DFT results

Crystal; Symmetry; System; Functional; Remark; Result
MgAl10O16; R3m; +1.6% uniaxial strain along [1-100], other dimensions held; PET-OMAD-S (machine-learned potential); -; "energy relative to the unstrained cell 2.823 meV/atom; uniaxial stress, positive in tension 5.853 GPa"
Zn2Ni12CuAg; Cmmm, orthorhombic; ε_biax = -2.25% in the (001) plane, all other strains zero; PET-OMat-S (machine-learned potential); -; "energy relative to the unstrained cell 15.35 meV/atom; mean in-plane stress, positive in tension -10.04 GPa"
L10 AuCu; -; biaxial ε∥ = -3%, (100) plane; MACE-MPA-0 (machine-learned potential); -; "energy relative to the unstrained cell 7.109 meV/atom; mean in-plane stress, positive in tension -2.229 GPa"
WMo2S2Se2Te2; P3m1, trigonal; biaxial ε∥ = -2%, (0001) plane; PET-OMat-S+D3(BJ) (machine-learned potential); -; "energy relative to the unstrained cell 11.94 meV/atom; mean in-plane stress, positive in tension -4.734 GPa"
Mg2SnSe4; Fd-3m, cubic; biaxial ε∥ = -0.8%, (001) plane; MS0; -; "energy relative to the unstrained cell 0.814 meV/atom; mean in-plane stress, positive in tension -0.586 GPa"
AuRhGeS4; Imma; -0.75% biaxial strain in the (100) plane; PET-OMat-S (machine-learned potential); -; "energy relative to the unstrained cell 1.108 meV/atom; mean in-plane stress, positive in tension -1.290 GPa"
In6N2P3Sb; Pm, monoclinic; biaxial ε∥ = +0.5%, (010) plane; PET-OMat-S (machine-learned potential); -; "energy relative to the unstrained cell 0.470 meV/atom; mean in-plane stress, positive in tension 0.616 GPa"
rhombohedral S; R-3, rhombohedral; biaxial ε∥ = -2.25%, (11-20) plane; PET-MAD-S 1.6+D3(BJ) (machine-learned potential); -; "energy relative to the unstrained cell 1.569 meV/atom; mean in-plane stress, positive in tension -0.529 GPa"
B2 CoFe; -; uniaxial [001] strain of +0.8%; EAM (force field); -; "energy relative to the unstrained cell 0.168 meV/atom; uniaxial stress, positive in tension 0.595 GPa"
Pt7In3; C2/m, monoclinic; uniaxial [010] strain of -0.8%; SevenNet-0 (machine-learned potential); -; "energy relative to the unstrained cell 0.193 meV/atom; uniaxial stress, positive in tension -0.469 GPa"
Bi3SbSeTe5; R3m, rhombohedral; ε_biax = +3% in the (0001) plane, all other strains zero; GFN1-xTB (tight binding); -; "energy relative to the unstrained cell 15.22 meV/atom; mean in-plane stress, positive in tension 2.582 GPa"
orthorhombic Ta3N5; -; uniaxial [100] strain of -3%; r²SCAN; -; "energy relative to the unstrained cell 10.37 meV/atom; uniaxial stress, positive in tension -8.336 GPa"
Bi-IV; Cmce; -3% uniaxial strain along [010], other dimensions held; HSE; doubtful; energy relative to the unstrained cell 5.763 meV/atom
Ba4AsS3; Pm-3m, cubic; biaxial ε∥ = +1.2%, (111) plane; PET-MAD-S 1.6 (machine-learned potential); -; "energy relative to the unstrained cell 2.163 meV/atom; mean in-plane stress, positive in tension 0.862 GPa"
montroydite (HgO); Pnma; +1.5% uniaxial strain along [100], other dimensions held; r²SCAN+rVV10; -; "energy relative to the unstrained cell 1.209 meV/atom; uniaxial stress, positive in tension 1.953 GPa"
NbV2P; Cmcm, orthorhombic; biaxial ε∥ = -1%, (001) plane; PET-OMat-S (machine-learned potential); -; "energy relative to the unstrained cell 2.905 meV/atom; mean in-plane stress, positive in tension -3.343 GPa"